amorphous InGaZnO₄, O atom (bonded to 2 In and 1 Ga; to 1 In and 2 Ga without the defect; 2.09 Å from the defect) at an O vacancy (charge +2; the missing O was bonded to 1 In and 2 Ga; nearest metals In at 2.1 Å, Ga at 2.6 Å, Ga at 2.7 Å, Ga at 2.8 Å and Zn at 3.0 Å)
functional: HSE06 on r2SCAN geometries
remark: such values missed their lab check; a learned potential made the glass; includes a lasting rearrangement of the glass
¹⁷O quadrupolar coupling constant C_Q: 5.92 MHz

a-HfO₂, one N2 molecule, at the limiting aperture of a single model cell, centered 1.59 Å from the closest atom of the undeformed glass, with a nearest contact of 2.22 Å from diffusant N to network Hf
functional: PBE0-D3(BJ) on r2SCAN+rVV10 geometries
remark: not checked against measurements; a learned potential made the glass; bonds of the glass change; for the intact gas, which may also react with the glass; the gas only turns or shifts at the saddle; a lower path may be missing
Ea for permeation (highest transition state on the easiest route through the glass vs. the free gas): 4.80 eV
diffusion barrier (highest point on the lowest-barrier path through the glass, relative to the lowest-energy site): 3.33 eV

dehydrated amorphous SiO₂ surface exposing strained silicon atoms and bearing 1.4 free OH groups per square nanometer, C atom (bonded to 3 H and C) of intact adsorbed Si(nPr)(OMe)3, surface coverage 0.69 nm⁻²
functional: r2SCAN ΔSCF on r2SCAN+rVV10 geometries
remark: its lab check passed, but had no case like this; one small patch, and a learned potential made the glass; the surface is metastable, as it has a lower form
BE(C 1s) relative to E_vac of the surface prior to adsorption (single-line experimental calibration): 291.01 eV

gaseous Hf(OMe)4(AsH3)⁺, doublet, rearranged, cation of: (arsine)tetramethoxohafnium
functional: ωB97X-D3(BJ)
Hf Hirshfeld charge: 0.83 e
Hirshfeld Nα − Nβ for the Hf atom: 0.05

bare Cu(100), ordered monolayer of the phosphonic acid C11H25O3P (R-PO(OH)2 → RPO3H* + ½ H2, R = undecyl), 3.94 molecules per nm², 1 per cell
functional: r2SCAN+rVV10 on rev-vdW-DF2 geometries
remark: this kind of calculation missed its lab check; such changes were mostly too negative
ΔWF upon coating: -1.35 eV

coherent interface of C54 TiSi2(001) with O-terminated α-quartz SiO2(0001), surface cells 1:1, twist θ = 0.1°, ε(SiO₂) = -2.9% and -3.4%, a < b < c
functional: DFT (PBEsol)
remark: not checked against measurements; an idealized interface; the partner is strained, as a thick film wouldn't be; the bare oxygen-rich face may have a lower form
energy per unit area to cleave the TiSi₂ just behind its interfacial layer: 3.63 J m⁻²

gas-phase reaction [Ag(NEtMe)]2 → 2 Ag(NEtMe)
functional: a collision-limit estimate on ωB97M(2)//PBE0-D3(BJ)
remark: not checked against measurements
log10 of the upper-bound first-order rate constant (s⁻¹) in the high-pressure limit at 200 °C: -3.6
log10 of the upper-bound first-order rate constant (s⁻¹) in the high-pressure limit at 300 °C: 0.5
log10 of the upper-bound first-order rate constant (s⁻¹) in the high-pressure limit at 400 °C: 3.5

a-In–Ga–Zn–O with cation ratio In:Ga:Zn = 2:1:1, O atom (bonded to 2 In and 1 Ga; 2.93 Å from the defect) at interstitial H (charge -1; as H on metal; nearest metals Ga at 1.7 Å, Ga at 1.7 Å, Ga at 2.8 Å, Ga at 3.1 Å and Zn at 3.3 Å)
functional: r2SCAN meta-GGA
remark: such values missed their lab check; a learned potential made the glass; usually not the lowest form at this charge
¹⁷O quadrupolar coupling constant C_Q: 5.46 MHz
ηQ: 0.40

a-Ga₂O₃, reaction Ga-O + H2O → Ga-OH + H-O of one molecule with one Ga-O bond, molecule adsorbed but not yet reacted at one 1.82 Å bond chosen as representative, with 4 O around the target Ga and 3 Ga around the leaving O, at 119° and 133° to the bond
functional: r2SCAN+rVV10
remark: a learned potential made the glass; other bonds change too
r(Ga_attacked–O_leaving): 1.83 angstrom
internuclear distance r between the attacked gallium and the oxygen of the attacking molecule: 2.33 angstrom
O–H distance (O from the molecule, H the transferred atom): 1.00 angstrom
separation between the departing oxygen and the hydrogen being transferred: 2.57 angstrom

cubic Laves phase CuBe₂
functional: r2SCAN meta-GGA
a-axis lattice constant: 5.9614 angstrom
experimental value: a = 5.95 Å (Cu2Mg type (C15))

HN(CH₃)₂ on the (321) surface of molybdenum
functional: r2SCAN+rVV10//rev-vdW-DF2
remark: the same calculation in rev-vdW-DF2 missed its lab check
adsorbate binding energy (negative = attractive): -1.57 eV
E_form (ref. CH₄(g), NH₃(g), H₂(g)): 0.54 eV

3C-silicon carbide (F4̄3m), Gd incorporated on the C sublattice (Gd_C), q = +3, Gd relaxed off-site, no electron–phonon scattering, defect density 1e20 cm⁻³
functional: r2SCAN + T-matrix and Boltzmann transport
remark: this method missed its lab check on dopants that give free carriers; the defect's scattering is probably a little low
mean phonon-defect scattering rate τ⁻¹ at a frequency of 2 THz: 13 ns⁻¹
mean phonon-defect scattering rate τ⁻¹ at a frequency of 3 THz: 110 ns⁻¹
mean phonon-defect scattering rate τ⁻¹ at a frequency of 4 THz: 300 ns⁻¹
mean phonon-defect scattering rate τ⁻¹ at a frequency of 6 THz: 92 ns⁻¹
mean phonon-defect scattering rate τ⁻¹ at a frequency of 8 THz: 210 ns⁻¹
mean phonon-defect scattering rate τ⁻¹ at a frequency of 12 THz: 180 ns⁻¹

zinc oxide, N–N complex (N_O–N_O), lowest-energy structure taken separately for each charge
functional: HSEsol
remark: not checked against measurements
P_min (q = -1, EF at VBM), lowest principal value of the elastic dipole tensor Pij (P > 0 for expansion): -2.1 eV
intermediate principal double-force moment of the defect (elastic dipole, positive = expansive), charge -1, Fermi level at the top of the valence band: 1.5 eV
P1 in the -1 charge state for EF = Ev (elastic dipole principal values ordered P1 ≥ P2 ≥ P3, positive for dilatation of the crystal): 2.6 eV

Ru(0001) (clean surface), aniline adsorbed, A = 1.01 nm² per cell
functional: r2SCAN+rVV10
molecular adsorption energy (negative if bound): -3.48 eV

free-standing α-Al₂O₃(0001) slab (corundum, R3̄c) with 8 cation layers, indexing cell 4.8 Å × 4.8 Å × 13.0 Å, H₂O uptake of 2 per 20 Å² per side
functional: r2SCAN+rVV10
remark: not checked against measurements; some molecules are loosely bound and turn easily; sensitive to the arrangement of H; the k-mesh can miss a band edge
IP (average of both sides): 7.19 eV
electron affinity χ (two-surface average): 1.25 eV
calculated VBM–CBM gap (counting any surface states): 5.94 eV

initially bare β-Si3N4(10-10), after adsorbing 4.5 HCl per nm², 1.32 nm² cell
functional: r2SCAN+rVV10
remark: a rebuilt layer, which a real surface needn't reach; from a provisional projection
average H–N ICOHP of added H bonded to 1 N: -8.65 eV
avg. H-N bond order from ICOBI, added H on 1 N: 0.86

vacant oxygen site to which H and F have been added near the boundary between an amorphous SiO₂ film and the underlying amorphous InGaZnO₄ (model #2), a-SiO₂ side of interface 1, d = 0.4 Å
functional: HISS
remark: one site in one model; includes a wider rearrangement of the stack; not checked against measurements
binding energy (positive if bound) relative to a free H atom and a free F atom (charge 0 before and after): 7.28 eV

a-In–Ga–Zn–O with cation ratio In:Ga:Zn = 3:1:2, O atom (bonded to 2 In and 1 Zn; 2.95 Å from the defect) at interstitial H (charge -1; as H on metal; nearest metals Zn at 1.8 Å, In at 1.9 Å, Zn at 2.5 Å, In at 2.7 Å and Ga at 3.3 Å)
functional: LAK on r2SCAN geometries
remark: such values missed their lab check; a learned potential made the glass; usually not the lowest form at this charge; includes a lasting rearrangement of the glass
¹⁷O quadrupolar coupling constant C_Q: 5.21 MHz

dissociation of adsorbed CoH(PF₃) into Co(PF₃)* and H* on Si-terminated CoSi₂(111)
functional: rev-vdW-DF2
remark: this method missed its lab check
activation energy (Ea) relative to the adsorbed reactant state: 0.15 eV

P21/c monoclinic Hf₀.₅Zr₀.₅O₂ with 6.25% Gd and 3.12% Ge cation-site substitution and 1.56% compensating O-site vacancies, fully relaxed, single Zr₁₅Hf₁₄Gd₂GeO₆₃ SQS
functional: r2SCAN meta-GGA
remark: not checked against measurements
ΔE vs. Pca2_1: -41.4 meV per formula unit

ligand-dissociation step W(N(CH₃)₂)* ⟶ W* + N(CH₃)₂* at the W(110) surface
functional: harmonic transition-state theory on r2SCAN+rVV10//rev-vdW-DF2
remark: the same calculation in rev-vdW-DF2 missed its lab check on barriers
log10 kf(200 °C) in s⁻¹: 6.5
log10 kf(300 °C) in s⁻¹: 7.7
log10 kf(400 °C) in s⁻¹: 8.5
log10 of the site-normalized backward rate constant in s⁻¹ at unit coverages, 300 °C: 5.9

gas-phase dissociative ionization e⁻ + HfCl2(NEtMe) → HfCl(NEtMe) + Cl⁺ + 2 e⁻
functional: r2SCAN-D4//ωB97X-D3(BJ)
remark: not checked against measurements; the spin-orbit correction may lower a closed shell slightly too much
thermochemical reaction threshold ΔE(0 K): 18.47 eV

amorphous Ga-Zn oxide (Ga:Zn = 2:1), O atom (bonded to 3 Zn; 3.16 Å from the defect) at interstitial H (charge -1; as H on metal; nearest metals Zn at 1.6 Å, Zn at 1.7 Å, Zn at 2.4 Å, Zn at 2.8 Å and Ga at 3.5 Å)
functional: r2SCAN meta-GGA
remark: not checked against measurements; a learned potential made the glass; usually not the lowest form at this charge; includes a lasting rearrangement of the glass; without the cell's charged background, about 0.2 eV higher per unit of positive charge; with the core hole its sign may differ
O 1s binding energy shift without final-state effects, relative to the O average in the defect-free film: -1.04 eV
initial-state O 1s core-level shift (CLS) from the same atom's binding energy in the pristine structure: 0.20 eV

the gas-phase dissociative electron attachment e⁻ + RhBr → Rh⁻ + Br
functional: PBE0-D3(BJ)//ωB97X-D3(BJ)
remark: not checked against measurements; includes a large, rough spin-orbit shift; an atom's spin-orbit lowering may be too small
thermochemical reaction threshold ΔE(0 K): 2.18 eV

the gas-phase reaction NbI5 → NbI4 + I
functional: PBE0-D3(BJ)
remark: not checked against measurements
BDE at 298 K: 133.0 kJ/mol
entropy change of the reaction at 298 K and 1 bar: 141 J/(mol K)

a-In–Ga–Zn–O with cation ratio In:Ga:Zn = 1:1:4, O atom (bonded to 1 In and 3 Zn; 2.99 Å from the defect) at an O vacancy holding one H (charge -1; as H on metal; the missing O was bonded to 1 In, 1 Ga and 1 Zn; nearest metals Ga at 2.0 Å, In at 2.1 Å, Zn at 2.4 Å, In at 3.2 Å and Zn at 3.5 Å)
functional: r2SCAN meta-GGA
remark: such values missed their lab check; a learned potential made the glass; it may ionize in a larger cell; metals trap two of the electrons, and in HSE06 such forms are almost never as stable as charge +1
¹⁷O quadrupolar coupling constant C_Q: -2.80 MHz
ηQ: 0.75

HI on Ru/Si-terminated RuSi(110) (CsCl prototype)
functional: detailed balance with unit sticking on r2SCAN+rVV10//rev-vdW-DF2
remark: the same calculation in rev-vdW-DF2 missed its lab check on binding energies
log₁₀ of the desorption rate coefficient in s⁻¹ at 200 °C: 8.3
log₁₀ of the desorption rate coefficient in s⁻¹ at 300 °C: 9.4
log₁₀ of the desorption rate coefficient in s⁻¹ at 400 °C: 10.1

F-43m GaAs host with bismuth incorporated at 3.12% of the arsenic lattice positions (6.9×10²⁰ cm⁻³), neutral dopants in a periodic supercell, undoped r2SCAN lattice parameters, without SOC
functional: TASK on r2SCAN geometries
remark: not checked against measurements
change in VBM energy due to doping, with the host atom cores as reference: 0.093 eV
VBM spectral weight: 94 %
fraction of the valence band edge state on bismuth: 7.1 %
ΔEC on doping (host-core aligned): 0.001 eV
band-unfolding weight of the CBM state: 94 %
atom-projected weight of Bi at the conduction band edge EC: 0.5 %

p(2×2) asymmetric-dimer reconstruction of clean Ge(100), C atom (in C9H24HfN3; bonded to 3 H and C; C-C 1.51 Å; one of 2 alike) of the adsorbed product of the step Hf(NEtMe)4 → Hf(NEtMe)3* + NEtMe*, surface coverage 0.78 nm⁻²
functional: r2SCAN on r2SCAN+rVV10 geometries
remark: the product may have lower forms
C Bader charge (ground state): 0.03 e
Bader charge of C with the core hole (hole charge included): -1.15 e
increase in the adsorbate's Bader electron population with the core hole (an overestimate of the charge transfer): 0.15
max–min spread in initial-state C 1s chemical shifts among like atoms: 0.10 eV

calcium–rubidium neutral-atom pair in isolation, b = 0 trajectory on the lowest electronic state found, as a function of relative translational energy
functional: scalar-relativistic PBE0
remark: not checked against measurements
closest-approach distance at 1000 eV: 0.550 angstrom
closest-approach distance at 3000 eV: 0.3788 angstrom

Mg on Hf's site in a stack of orthorhombic Hf0.5Zr0.5O2 between TiN(111) electrodes with 5.6 more O per nm², 3.0 Å from the electrode's outer plane at interface 1, at a site bonded to 7 O, 6.3×10¹³ per cm²
functional: DFT (PBEsol)
remark: one site in one model; the oxide holds a little charge at the Fermi level; only its sign was checked against measurements
electron Schottky barrier shift (positive if the effective work function rises): 0.19 eV

rutile-type TiO₂ with 2 substitutional Al on the Ti sublattice and 1 vacancy on the O sublattice per 16-formula-unit cell, lowest arrangement found, (110) film at -1% biaxial strain, space group Fmm2
functional: r2SCAN+rVV10
remark: not checked against measurements; the rutile cell can't hold a distortion that may lower it; for one orientation of the dopants
energy cost of straining the stress-free cell: 10.5 meV per formula unit
mean of the two in-plane principal stresses (tension taken as positive): -5.6 GPa